HfVO4 (C2/m), S substituting for O (site 1 of 4), 1 in 24 by vdW-DF2 -> net spin moment of the cell 6 μB, largest spin moment on one atom 0.969 μB
MgCdHgTe3 (P-4m2), V substituting for Cd, 1 in 4 by TASK -> net spin moment of the cell 3 μB, largest spin moment on one atom 2.750 μB
CrZr3Hf2N6 (P-3m1), Sc on the Zr site (Sc_Zr) (site 2 of 2), site fraction 1/9 by PBEsol (remark: doubtful) -> net spin moment of the cell 5.693 μB
tellurium tetrabromide (C2/c), neutral Br monovacancy (V_Br) (1-fold site), supercell of 30 atoms by rVV10 (remark: doubtful: it relaxed to a cell whose proportions differ from the given one's by over 8%) -> net spin moment of the cell 1 μB, largest spin moment on one atom 0.331 μB
Zn5HgS3Te3 (P3m1), Al on the Zn site (Al_Zn) (site 1 of 5), site fraction 1/15 by Hartree-Fock (remark: doubtful) -> net spin moment of the cell 0.000 μB, largest spin moment on one atom 0.000 μB
AsP3, Pb on the As site (Pb_As) in a sheet, site fraction 1/12 by PBEsol+D3(BJ) -> net spin moment of the cell 1 μB, largest spin moment on one atom 0.094 μB
reznitskyite (VMgCaO4F), Ag on the Ca site (Ag_Ca), site fraction 1/4 by TASK -> net spin moment of the cell 0.996 μB, largest spin moment on one atom 0.484 μB
Al4PAsSb2 (P3m1), neutral Sb monovacancy (V_Sb) (site 2 of 2), supercell of 32 atoms by PBEsol (remark: doubtful) -> net spin moment of the cell 0.336 μB, largest spin moment on one atom 0.021 μB
strontium aluminum niobate (Fm-3m), Cd on the Nb site (Cd_Nb), site fraction 1/4 by MS-PBEl -> net spin moment of the cell 3 μB, largest spin moment on one atom 0.263 μB
Ga4InCuSe8 (P-42m), As on the Se site (As_Se) (next to 1 Cu and 2 Ga), site fraction 1/16 by r²SCAN (remark: doubtful) -> net spin moment of the cell 0.331 μB, largest spin moment on one atom 0.118 μB
Rb2Sn2O3 (R-3m), Bi substituting for Sn, 25% Bi by AM05 (remark: doubtful) -> net spin moment of the cell 0.257 μB, largest spin moment on one atom 0.102 μB
ordered Cs0.6Li0.4Br (Imm2), neutral Cs monovacancy (V_Cs) (site 2 of 2), supercell of 30 atoms by BLYP (remark: doubtful: the moment doesn't fit the electron count, so bands are partly filled on this k-mesh) -> net spin moment of the cell 0.668 μB, largest spin moment on one atom 0.086 μB
ThSe2Cl2 (C2/m), O on the Cl site (O_Cl), site fraction 1/12 by r2SCAN+D3(BJ) -> net spin moment of the cell 1 μB, largest spin moment on one atom 0.091 μB
Cr4InAuS8 (F-43m), neutral Cr self-interstitial (Cr_i), supercell of 28 atoms by r2SCAN-L (remark: doubtful: the moment doesn't fit the electron count, so bands are partly filled on this k-mesh) -> net spin moment of the cell 28.66 μB, largest spin moment on one atom 3.681 μB
PbB2Se4 (I422), P substituting for Se, 1 in 16 by r²SCAN -> net spin moment of the cell 1 μB, largest spin moment on one atom 0.235 μB
VMnInF6 (P312), neutral F self-interstitial (F_i), supercell of 27 atoms by r²SCAN -> net spin moment of the cell 20 μB, largest spin moment on one atom 4.403 μB
Ga4B3P7 (Cm), neutral P monovacancy (V_P) (site 2 of 7), supercell of 42 atoms by PBEsol+D3 -> net spin moment of the cell 0.995 μB, largest spin moment on one atom 0.070 μB
VRbN2 (Fd-3m), neutral N monovacancy (v_N), supercell of 32 atoms by r2SCAN+D3(BJ) (remark: doubtful: the moment doesn't fit the electron count, so bands are partly filled on this k-mesh) -> net spin moment of the cell 0.871 μB, largest spin moment on one atom 0.127 μB
cubic hafnium(IV) nitride (I-43d), Mn on the Hf site (Mn_Hf), site fraction 1/12 by optB88-vdW (remark: doubtful: the moment doesn't fit the electron count, so bands are partly filled on this k-mesh) -> net spin moment of the cell 3.392 μB, largest spin moment on one atom 3.225 μB
ZnFe8 (I4/mmm), neutral interstitial B (B_i), supercell of 27 atoms by BEEF-vdW (remark: doubtful) -> net spin moment of the cell 52.49 μB
CuCaAs (P31m), Co on the Cu site (Co_Cu), site fraction 1/9 by r²SCAN -> net spin moment of the cell 2 μB, largest spin moment on one atom 1.821 μB
CdI2-type nickel dioxide, In on the Ni site (In_Ni), site fraction 1/9 by rVV10 -> net spin moment of the cell 1 μB, largest spin moment on one atom 0.136 μB
MoV2TiO10 (P4), neutral interstitial F (F_i), supercell of 28 atoms by PBEsol (remark: doubtful) -> net spin moment of the cell 0.101 μB, largest spin moment on one atom 0.015 μB
CoPt3 (Pm-3m), Zr substituting for Co, 1 in 8 by N12 (remark: doubtful) -> net spin moment of the cell 19.16 μB